Computed values

r2SCAN+rVV10 predicts that Pnma TcP3(100) on Pnna BiTaO4(110) has a work of separation of 1.32 J/m², a shortest distance across of 1.54 Å and an interface dipole of 0.10 eV. r2SCAN+rVV10 predicts that Fm-3m LaSe(100) on F-43m GaSb(100) has a shortest distance across of 3.15 Å and an interface dipole of -1.73 eV. r2SCAN+rVV10 predicts that P41212 SiO2(001) on R-3m GaGeTe(0001) has a work of separation of 0.51 J/m², a shortest distance across of 2.48 Å and an interface dipole of 2.83 eV. r2SCAN+rVV10 predicts that the tetragonal Sr2TiO4(001)/orthorhombic Sr2Ta2O7(010) interface has a work of separation of 1.23 J/m², a shortest distance across of 2.45 Å and an interface dipole of -1.17 eV. r2SCAN+rVV10 predicts that P63/mmc Ti2GaN(0001) on I-42d CuGaSe2(110) has a shortest distance across of 2.50 Å and an interface dipole of 0.65 eV. r2SCAN+rVV10 gives the tetragonal ZnF2(110)/orthorhombic Ca3GeO(001) interface a work of separation of 1.55 J/m², a shortest distance across of 2.28 Å and an interface dipole of 2.15 eV. r2SCAN+rVV10 with HSE06 band edges gives trigonal BaSb2O6(11-20)/tetragonal Ba2SnO4(001) a valence offset (film less substrate) of -0.92 eV and a conduction offset (film less substrate) of -0.48 eV. r²SCAN gives H interstitial at the A-type NiSi2(111)/Si(111) interface (1.95 × 10¹⁴ atoms per square centimeter) (remark: another sort of site lies lower; an idealized interface; this method failed its lab check) a segregation energy (from the interior of Si) of -1.35 eV, a segregation energy (from the interior of NiSi2) of -1.45 eV, a partition energy (inside NiSi2 less inside Si) of 0.11 eV and a shift of the electron barrier (doped less clean) of -0.09 eV. r2SCAN+rVV10 gives P-3m1 Ag2F(01-11) on Fm-3m Ni(100) a work of separation of 2.28 J/m², a shortest distance across of 2.03 Å and a contact potential of -0.24 eV. r²SCAN gives Ta/ZnO(000-1) an interface energy of -2.69 J/m². r2SCAN+rVV10 predicts that the tetragonal TaO2(100)/tetragonal TiAl3(101) interface has a work of separation of 2.12 J/m², a shortest distance across of 1.78 Å and a contact potential of 0.27 eV. HSE06 with spin–orbit coupling gives the SiGe (65.625% Ge)–SiSn (12.5% Sn) heterointerface, pseudomorphic on Si0.75Ge0.25(001) an electron barrier from the first layer into the second of -0.267 eV, a hole barrier from the first layer into the second of 0.198 eV, a calculated first layer's gap of 0.789 eV and a calculated second layer's gap of 0.721 eV.